1. SnSi₁₁ (P3m1): GFN1-xTB (tight binding) volume 22.7 Å³/atom
2. Na2PbSnO4 (P-6m2), at 5 GPa: PBE volume 15.5 Å³/atom